ωB97M-V/SMD//B3LYP-D4 gives the aqueous cleavage of the Si-O bond of SiF3-OB(OH)3⁻ (a cluster model of borosilicate glass) by water (pure water, 3 explicit water molecules added, via the associative pathway) (remark: this method missed its lab check; the change with temperature is unreliable; rough, as its top isn't a saddle) a Gibbs energy barrier at 80 °C (largest rise from the reactants or any minimum reached first) of 36.2 kJ/mol, a log10 of the Eyring rate per bond in s⁻¹ (80 °C, in pure water) of 7.5, a Gibbs energy barrier at 160 °C (largest rise from the reactants or any minimum reached first) of 50.5 kJ/mol and a log10 of the Eyring rate per bond in s⁻¹ (160 °C, in pure water) of 6.9.